First-principles data

- trigonal Ge₂O₆Pb (space group P3̄1m): DFT-r2SCAN bulk modulus 189 GPa
- tetragonal AuOSc₃ (space group I4/mcm), (110) face: r²SCAN+rVV10 surface energy 1.79 J/m²
- hexagonal B₄GdHf (space group P6/mmm), (101̄3) face: DFT-r2SCAN work function 3.61 eV
- tetragonal InSI (indium thioiodide) (space group I4₁/a), (100) face: DFT-r2SCAN surface energy 0.02 J/m²
- orthorhombic CuMg₁₄O₁₆Sr (space group Pmmm): r²SCAN+U volume 9.9 Å³ per atom
- HfTaSe (space group P4/nmm): r²SCAN+rVV10 volume 19.9 Å³ per atom
- hexagonal Cd₄In₂O₇ (space group P6₃/mmc): DFT-r2SCAN density 6.66 g/cm³, energy above competing phases 97 meV/atom, cohesive energy 3.63 eV/atom
- monoclinic Al₂SiTe (space group C2/m): DFT-HSE06 calculated band gap 0.65 eV
- orthorhombic BiClO₂Sr (space group Cmcm): strained cells' levels (r²SCAN, without spin-orbit coupling) electrons' deformation potential 2.5 eV
- Zn4(P2S6)3 (space group C2/m): r²SCAN+rVV10 energy of formation -0.45 eV per atom
- Ag2InGaS4 (space group I-42m): Boltzmann equation in the hybrid HSE06 share of the lattice thermal conductivity that is tunnelling between modes at 300 K by the Boltzmann equation in HSE06 5.82 %, ratio of the best direction's lattice thermal conductivity to the worst's at 300 K by the Boltzmann equation in HSE06 1.25, lattice thermal conductivity in its worst direction at 300 K by the Boltzmann equation in HSE06 1.68 W/(m K), mean width of the phonons, as a share of their frequency, at 300 K by the Boltzmann equation in HSE06 3.23 %, mean lattice thermal conductivity in HSE06 at 300 K 2 W/(m K)
- Ba4ZnO (space group Cmcm), (010) surface: DFT-r2SCAN surface energy 0.35 J/m²